Computed values

crystal  case  method  remark  result
hydrogen-passivated germanium (001) surface with 2×1 periodicity  reaction SnH4(g) + H* → SnH3* + H2(g) (exchange with a surface group; the two bonds swap partners) at a surface Sn atom next to Ge, surface supercell of 2.56 nm²  RPBE//r²SCAN+rVV10  not checked against measurements  activation barrier (from the adsorbed state) 1.12 eV; transition-state energy (relative to the separated reactants) 1.31 eV; reverse barrier (from the adsorbed products) 1.89 eV; overall barrier (largest rise from any state to a later one, desorption included) 1.31 eV
clean Ge(111)-2x2, adatom model  reaction SiH2I2(g) → SiH2I* + I* (dissociative adsorption; SiH2I goes to the Ge rest atom and I to the Ge adatom) at an adatom and the nearest rest atom (bare Ge and bare Ge), surface supercell of 1.66 nm²  RPBE//r²SCAN+rVV10  r2SCAN+rVV10 missed its lab check on barriers  activation barrier (from the adsorbed state) 0.15 eV; transition-state energy (relative to the separated reactants) 0.35 eV; reverse barrier 1.05 eV; overall barrier (largest rise from any state to a later one) 0.35 eV
hydroxylated low-quartz SiO2(0001) with 9.7 geminal Si-OH per nm²  etch step (*O)SiF3 + HF(g) + NH3(g) → *OH + NH3(g) + SiF4(g) (HF breaking the last Si-O back bond, with NH3 as the proton's relay; once the site has reacted with 1 HF), cell area 1.44 nm²  HSE06-D3(BJ)//r²SCAN+rVV10  r2SCAN+rVV10 missed its lab check on barriers; a barrierless path may exist; a lower path may exist  activation barrier (from an intermediate) 1.46 eV; transition-state energy (relative to the separated reactants) -0.26 eV; reverse barrier (from the adsorbed products) 1.06 eV; overall barrier (largest rise from any state to a later one, desorption included) 1.48 eV
Si(100)-(2×1) passivated with one F per dimer atom (two per dimer)  etch step (*O)(*Si)(*SiF)SiF + F(g) → (*O)(*SiF)SiF2 + *Si• (F• breaking the Si-Si back bond; O inserted in one of its back bonds), cell area 1.18 nm²  r²SCAN+rVV10  this method missed its lab check on barriers; no saddle was found; semilocal DFT tends to lower or remove radicals' barriers  activation barrier (from the start of the path) 0.00 eV
β-Si3N4(0001) with respective NH2 and NH surface densities of 6.0 and 6.0 nm⁻²  reaction N-H* + N-Ti(NMe2)3* → (N)2Ti(NMe2)2* + HNMe2 (later ligand exchange; following N-H* + Ti(NMe2)4 → N-Ti(NMe2)3* + HNMe2; the grafted Ti is bonded to one NH of the surface), simulation cell of area 1.50 nm²  RPBE//r²SCAN+rVV10  r2SCAN+rVV10 missed its lab check on barriers; may be largely strain  activation barrier 1.53 eV; reverse barrier (from the adsorbed products) 1.47 eV
bare α-Al2O3(0001)  reaction SiH2(NEt2)2 → SiH2(NEt2)* + NEt2* (dissociative adsorption), simulation cell of area 1.37 nm²  rev-vdW-DF2//r²SCAN+rVV10  r2SCAN+rVV10 missed its lab check on barriers; the saddle may be that of another motion  activation barrier (from the adsorbed state) 1.47 eV; transition-state energy (relative to the separated reactants) -1.68 eV; reverse barrier 0.01 eV
unpassivated MgO(100) surface  ligand transfer O* + TiF4 → O-TiF3* + F*, which hands F to a top Mg atom (originally bonded to 5 O), cell area 1.41 nm²  r²SCAN+rVV10  not checked against measurements; a higher saddle may lie on the way; the saddle may be that of another motion  activation barrier (from the adsorbed state) 2.40 eV; transition-state energy (relative to the separated reactants) -0.10 eV; reverse barrier 0.00 eV
a-CaMgSi2O6  reaction Ca-O + H2 → Ca-H + H-O of one molecule with one Ca-O bond, at the bond with the lowest TS energy found  r²SCAN on r²SCAN+rVV10 geometries  barely checked against measurements; a learned potential made the glass; probably about 0.2 eV too low, to judge by coupled cluster on molecules; the search is unsure in glasses with a metal; the attacked bond doesn't fully break  activation barrier (from the molecule's lowest state beside the bond) 0.92 eV
(110) ZnF2  ligand transfer F* + NbCl5 → Cl* + NbFCl4, which hands Cl to a top Zn atom (originally bonded to 5 F), cell area 1.65 nm²  RPBE//r²SCAN+rVV10  r2SCAN+rVV10 missed its lab check on barriers; a higher saddle may lie on the way; a lower path may exist; the saddle may be that of another motion  activation barrier (from the adsorbed state) 0.43 eV; transition-state energy (relative to the separated reactants) 0.46 eV; reverse barrier (from the adsorbed products) 0.33 eV
H-terminated Si0.5Ge0.5(100)-(2×1) with one H per dimer atom  etch step (*Ge)2(*SiH)Ge• + NF3(g) → (*Ge)2(*SiH)GeF + NF2(g) (the dangling bond taking F from NF3), in-plane cell area of 1.22 nm²  HSE06-D3(BJ)//r²SCAN+rVV10 with a ωB97M-V cluster correction  r2SCAN+rVV10 missed its lab check on barriers; one random arrangement of the alloy; semilocal DFT tends to lower or remove radicals' barriers  activation barrier (from the adsorbed state) 0.43 eV; transition-state energy (relative to the separated reactants) 0.29 eV; reverse barrier (from the adsorbed products) 2.74 eV; overall barrier (largest rise from any state to a later one, desorption included) 0.43 eV
pristine monoclinic HfO2(001)  etch step *HfBr2 + HBr(g) → *HfBr2-Br + H (on 1 O), where Br is shared with Hf (HBr splitting its H-Br bond; once the site has reacted with 2 HBr), cell area 1.06 nm²  r²SCAN+rVV10  not checked against measurements; the surface is metastable, as it has a lower form  activation barrier (from the adsorbed state) 0.02 eV; transition-state energy (relative to the separated reactants) -0.31 eV; overall barrier (largest rise from any state to a later one) 0.02 eV
amorphous HfF4  ligand transfer F* + Si(CH3)3(NMe2) → NMe2* + SiF(CH3)3, which hands NMe2 to a top Hf atom (originally bonded to 6 F), 1.39 nm² cell  ωB97M-V//r²SCAN+rVV10  r2SCAN+rVV10 missed its lab check on barriers; one site of one small amorphous model  activation barrier (from the adsorbed state) 1.42 eV; transition-state energy (relative to the separated reactants) -0.29 eV; reverse barrier (from the adsorbed products) 0.72 eV; overall barrier (largest rise from any state to a later one, desorption included) 1.51 eV
α-AlF3(01-12) carrying one AlF3 adspecies  ligand transfer F* + BCl3 → Cl* + BFCl2, which hands Cl to the added Al atom (originally bonded to 5 F; already with 1 Cl in place of as many F), cell area 1.92 nm²  rev-vdW-DF2//r²SCAN+rVV10  r2SCAN+rVV10 missed its lab check on barriers; a higher saddle may lie on the way; the barrier may be largely the molecule's release from another site; the saddle may be that of another motion  activation barrier (from the adsorbed state) 1.26 eV; transition-state energy (relative to the separated reactants) 0.42 eV; reverse barrier (from the adsorbed products) 0.96 eV; overall barrier (largest rise from any state to a later one, desorption included) 1.26 eV
a-La2Si2O7  reaction Si-O + NH3 → Si-NH2 + H-O of one molecule with one Si-O bond, at the bond with the lowest TS energy found  PBE0-D3(BJ) on r²SCAN+rVV10 geometries  barely checked against measurements; a learned potential made the glass; probably about 0.2 eV too low, to judge by coupled cluster on molecules; the search is unsure in glasses with a metal; includes the molecule's move from another atom, where it may react more easily  activation barrier (from the molecule's lowest state beside the bond) 0.94 eV
clean AlN(11-20)  reaction AlCl3(g) → AlCl2* + Cl* (dissociative adsorption; AlCl2 goes to the N atom and Cl to the Al atom) at two bonded surface atoms (bare Al and bare N), 1.07 nm² cell  r²SCAN+rVV10  this method missed its lab check on barriers  activation barrier (from the adsorbed state) 3.01 eV; transition-state energy (relative to the separated reactants) -0.87 eV; reverse barrier (from an intermediate) 2.94 eV
bare InAs film surface, (110) orientation  reaction H2S → SH* + H* (dissociative adsorption), surface supercell of 1.57 nm²  ωB97M-V//r²SCAN+rVV10  r2SCAN+rVV10 missed its lab check on barriers  activation barrier (from the adsorbed state) 0.95 eV; transition-state energy (relative to the separated reactants) 0.22 eV; reverse barrier (from an intermediate) 0.46 eV